When AlCd3 (I4/mmm) (under 8 GPa) is calculated with DFT (PBEsol), the density of states within about 0.2 eV of the Fermi energy is 0.339 states/eV per atom and the mean Fermi velocity ⟨vF⟩ is 13.72 10⁵ m/s.
When PdTiSi2 (Pmn2_1) (uniaxially strained by +0.5% along [001]) is calculated with DFT (PBE), the density of states within about 0.2 eV of the Fermi energy is 0.414 states/eV per atom.
We ran DFT (PBE) on CrMo3N4 (P-3m1) (uniaxially strained by +0.8% along [1-100]) and found that its density of states within about 0.2 eV of the Fermi energy is 0.576 states/eV per atom.
When FeSrCO2 (P4/mmm) is calculated with r2SCAN+rVV10, the density of states within about 0.2 eV of the Fermi energy is 0.226 states/eV per atom, the electron spin polarization in an energy window around EF is 15.44 % and the maximum site-projected spin moment is 2.883 μ_B.